With GGA-PBEsol, we obtain for Pb$_{2}$GeSe$_{3}$ [P$\bar{3}$m1] ((10$\bar{1}$0) in-plane biaxial strain of -0.5%) a length of lattice vector c of 10.27 Å, a ρ of 7.787 g/cm³, an average nearest-neighbour interatomic distance of 2.919 Å, a min. Ge–1NN distance of 2.821 Å, a maximum first-shell bond length around germanium of 2.830 Å and a lattice strain Δd/d$_{0}$ of the (10$\bar{1}$0) planes of 0.446 %.
Calculations on Cu2InGaO4 [P-3m1] (+1% biaxial strain in the (10-10) plane) with GGA-PBE yield a length of lattice vector c of 11.79 Å, a ρ of 6.003 g/cm³, an average nearest-neighbour interatomic distance of 1.936 Å, a min. O–1NN distance of 1.875 Å, a maximum first-shell bond length around oxygen of 2.097 Å and a lattice strain Δd/d$_{0}$ of the (10$\bar{1}$0) planes of -0.984 %.
With GGA-PBEsol, we obtain for Cd$_{5}$S$_{4}$Se [R3m] ((10$\bar{1}$0) in-plane biaxial strain of +0.8%) a length of lattice vector c of 51.40 Å, a ρ of 4.983 g/cm³, an average nearest-neighbour interatomic distance of 2.542 Å, a min. Se–1NN distance of 2.607 Å, a maximum first-shell bond length around selenium of 2.641 Å and a lattice strain Δd/d$_{0}$ of the (10$\bar{1}$0) planes of -0.893 %.
With GGA-PBEsol, we obtain for Nb$_{2}$CO [R$\bar{3}$m] (+2% strain applied along the [1$\bar{1}$00] axis) a length of lattice vector c of 15.51 Å, a ρ of 7.867 g/cm³, an average nearest-neighbour interatomic distance of 2.189 Å, a min. Nb–1NN distance of 2.136 Å, a maximum first-shell bond length around niobium of 2.374 Å and a mean strain normal to the load axis of -0.670 %.
With rVV10, we obtain for AlBN2 [P-6m2] (remark: doubtful) a length of lattice vector c of 6.539 Å.
With r²SCAN, we obtain for Mo3Si5C8 [P3m1] (+1% biaxial strain in the (10-10) plane) a length of lattice vector c of 21.95 Å, a ρ of 4.752 g/cm³, an average nearest-neighbour interatomic distance of 1.919 Å, a min. C–1NN distance of 1.870 Å, a maximum first-shell bond length around carbon of 2.148 Å and a lattice strain Δd/d$_{0}$ of the (10$\bar{1}$0) planes of -0.803 %.
Calculations on Li2NbBiO6 [R3] (-1.6% uniaxial strain along [1-100]) with GGA-PBEsol yield a length of lattice vector c of 14.32 Å, a ρ of 5.825 g/cm³, an average nearest-neighbour interatomic distance of 2.007 Å, a min. Bi–1NN distance of 2.065 Å, a maximum first-shell bond length around bismuth of 2.208 Å and a mean strain normal to the load axis of 0.608 %.
With GGA-PBE, we obtain for MgCdSSe [P3m1] ((10$\bar{1}$0) in-plane biaxial strain of -1.2%) a length of lattice vector c of 6.785 Å, a ρ of 3.950 g/cm³, an average nearest-neighbour interatomic distance of 2.541 Å, a min. Cd–1NN distance of 2.558 Å, a maximum first-shell bond length around cadmium of 2.633 Å and a lattice strain Δd/d$_{0}$ of the (10$\bar{1}$0) planes of 1.235 %.
With PBE+D3(BJ), we obtain for AlB$_{2}$As$_{3}$ [P$\bar{6}$m2] (remark: doubtful) a length of lattice vector c of 21.21 Å.
With GGA-PBEsol, we obtain for Cd$_{2}$SeS [P$\bar{4}$m2] (-1% strain applied along the [100] axis) a length of lattice vector c of 6.005 Å, a ρ of 5.283 g/cm³, an average nearest-neighbour interatomic distance of 2.558 Å, a min. Cd–1NN distance of 2.536 Å, a maximum first-shell bond length around cadmium of 2.622 Å and a mean strain normal to the load axis of 0.365 %.
Calculations on cinnabar (HgS) [P3221] (-0.75% biaxial strain in the (10-10) plane) with PBE+D3(BJ) yield a length of lattice vector c of 9.439 Å, a ρ of 8.181 g/cm³, an average nearest-neighbour interatomic distance of 2.410 Å, a min. S–1NN distance of 2.409 Å, a maximum first-shell bond length around sulfur of 2.412 Å and a lattice strain Δd/d$_{0}$ of the (10$\bar{1}$0) planes of 0.657 %. In the lab, unstrained HgS (cinnabar, P3121) shows a = 4.14, c = 9.49 Å and a density of 8.1 g/cm³.
With GGA-PBEsol, we obtain for T2-phase sodium niobate ((100) in-plane biaxial strain of +1%) a length of lattice vector c of 3.993 Å, a ρ of 4.527 g/cm³, an average nearest-neighbour interatomic distance of 2.091 Å, a min. Nb–1NN distance of 1.976 Å, a maximum first-shell bond length around niobium of 1.996 Å and a lattice strain Δd/d$_{0}$ of the (100) planes of -0.609 %. As measured, unstrained NaNbO3 (natroniobite) has a density of 4.4 g/cm³ (natural mineral, specific gravity). As measured, unstrained NaNbO3 (phase II, tetragonal, P4/mbm) has a = 5.564, c = 3.943 Å (873 K).